Simulation summary

Formula & Symmetry & Functional & Result \\
\hline
trigonal Rb$_3$Li$_2$VF$_8$ & P$\bar{3}$m1 & r2SCAN+U & basal-plane hole effective mass 20 m_e \\
triclinic C$_{16}$H$_{20}$Mo$_6$N$_6$O$_{22}$Zn & P$\bar{1}$ & r2SCAN+rVV10 & hole effective mass at 4° from the a axis 10 m_e \\
monoclinic tetraarsenic tetrasulfide & C2/c & r2SCAN+rVV10 & effective mass of holes in a direction inclined at 15° to [101] 0.71 m_e; b-axis hole mass m$_h$,b 1.0 m_e; effective mass of holes in a direction inclined at 8° to [10$\bar{1}$] 2.5 m_e \\
triclinic SrCaZr$_8$(PO$_4$)$_{12}$ & P$\bar{1}$ & DFT-r2SCAN & effective mass of holes at 7° to the b-axis 25 m_e; m$_h$ at 14° to the (100) plane normal 26 m_e; effective mass of holes at 17° to the c-axis 30 m_e \\
monoclinic LiFeAs$_2$O$_7$ & C2 & r2SCAN+U & effective mass of holes in a direction inclined at 23° to [101] 1.8 m_e; b-axis hole mass m$_h$,b 6.9 m_e; effective mass of holes in a direction inclined at 3° to [10$\bar{1}$] 21 m_e \\
triclinic C$_{13}$H$_{16}$N$_4$O$_2$ & P$\bar{1}$ & r2SCAN+rVV10 & valence-band hole effective mass at an angle of 9° to the reciprocal axis c* 25 m_e; effective mass of holes at 9° to the b-axis 33 m_e \\
tetragonal Al$_2$Se$_2$S & I4$_1$md & r2SCAN+rVV10 & basal-plane hole effective mass 0.46 m_e; m$_h$* along c 8.3 m_e \\
(C10H6)(C8H4N2) & P-1 & r2SCAN+rVV10 & effective mass of holes in a direction inclined at 2° to [101] 1.9 m_e; effective mass of holes in a direction inclined at 14° to [1$\bar{1}$$\bar{1}$] 36 m_e \\
tetragonal Cs$_3$Ca$_2$I$_2$Br$_5$ & I4/mmm & r2SCAN+rVV10 & basal-plane hole effective mass 3.0 m_e; m$_h$* along c 15 m_e \\
C2H4K2N2O5 & P21/c & r2SCAN+rVV10 & m$_h$ at 5° to the (100) plane normal 6.3 m_e; b-axis hole mass m$_h$,b 20 m_e; effective mass of holes at 5° to the c-axis 36 m_e \\
Tl3LaEr2Te6 & C2/m & r2SCAN+rVV10 & valence-band hole effective mass at an angle of 2° to the reciprocal axis c* 0.18 m_e; hole effective mass perpendicular to that direction 0.30 m_e \\
monoclinic BiBSe$_3$O$_9$ & P2$_1$/c & DFT-r2SCAN & b-axis hole mass m$_h$,b 1.7 m_e; hole effective mass at 6° from the a axis 1.8 m_e; valence-band hole effective mass at an angle of 6° to the reciprocal axis c* 11 m_e \\